Computed values

a free-standing (111) film of 5 cation layers cut from monoclinic (P21/c) Hf0.5Zr0.5O2, Hf and Zr in alternate planes, with 3 H2O taken up on each face per 49 Å² cell by r2SCAN+rVV10 (remark: not checked against measurements; sensitive to the arrangement of H) => effective coordination number (ECN) in cation layer 1, counting from the face with higher E_vac 6.5, effective coordination number (ECN) in cation layer 2, counting from the face with higher E_vac 6.7, effective coordination number (ECN) in cation layer 3, counting from the face with higher E_vac 6.7, effective coordination number (ECN) in cation layer 4, counting from the face with higher E_vac 6.7, effective coordination number (ECN) in cation layer 5, counting from the face with higher E_vac 6.5
a free-standing (110) film of 8 cation layers cut from polar orthorhombic (Pca21) ZrO2, polar axis c, at -1.5% biaxial strain, bare by r2SCAN+rVV10 (remark: not checked against measurements) => eff. coordination no., cation layer 1 from the surface, avg. of both faces 5.3, eff. coordination no., cation layer 2 from the surface, avg. of both faces 6.7, eff. coordination no., cation layer 3 from the surface, avg. of both faces 6.9, eff. coordination no., cation layer 4 from the surface, avg. of both faces 6.8
unsupported 5-cation-layer HfO2 (100) slab cleaved from the monoclinic P21/c phase, bare by r2SCAN+rVV10 (remark: not checked against measurements) => effective coordination number (ECN) in cation layer 1, counting from the face with higher E_vac 5.3, effective coordination number (ECN) in cation layer 2, counting from the face with higher E_vac 6.7, effective coordination number (ECN) in cation layer 3, counting from the face with higher E_vac 6.8, effective coordination number (ECN) in cation layer 4, counting from the face with higher E_vac 6.8, effective coordination number (ECN) in cation layer 5, counting from the face with higher E_vac 4.8